crystal	symmetry	method	computed min. direct gap minus Eg (TASK mGGA) [eV]
ZnSe	-	TASK	0.00
β-Ga2Se3	Cc, monoclinic	TASK	0.00
AgAlO2	P63/mmc	TASK	1.09
Cd2SeS	Pna21, orthorhombic	TASK	0.00
Al2MgTe4	I-4, tetragonal	TASK	0.01
RbNaCd3O4	Cm	TASK	0.00
SrAg2SiS4	I222	TASK	0.34
Ba3V2O8	R-3m	TASK	0.14
AlZn2CuSe4	I-42m, tetragonal	TASK	0.00
In2Mg2S5	P-3m1, trigonal	TASK	0.00
AgGa2AsSe2	I-4m2	TASK	0.00
AuSiP	R3m, rhombohedral	TASK	0.30
Nb4TiBa3O15	Pc, monoclinic	TASK	0.32
langasite-type Ga5La3GeO14	-	TASK	0.06
corundum-type In2O3	R-3c, rhombohedral	TASK	0.02
TiZn2ON2	Cmc21, orthorhombic	TASK	0.00
GaZnAgS3	Cm, monoclinic	TASK	0.05
ZnAg2SiTe4	I-4, tetragonal	TASK	0.00
Ti2CaBaO6	Pmm2, orthorhombic	TASK	0.40
CdSiAsP	I212121, orthorhombic	TASK	0.03
beta-B2O3	-	TASK	0.19
Mg4TeSe2S	P63/mmc, hexagonal	TASK	0.85
InAgGeSe4	I-4, tetragonal	TASK	0.00
PtSi3P2	P1, triclinic	TASK	0.73
Al5Sb3Te3	Pmm2, orthorhombic	TASK	0.00
Ga2Ca3Si3O12	Ia-3d, cubic	TASK	0.00
V3NbO10	P-4m2, tetragonal	TASK	0.00
SnLi2TeO6	Pnn2, orthorhombic	TASK	0.00
BaLi3P2	C2/m, monoclinic	TASK	0.28
NbIBr3	Immm, orthorhombic	TASK	0.03
scheelite VLuO4	-	TASK	0.00
GaAgSiO4	R3c, rhombohedral	TASK	0.00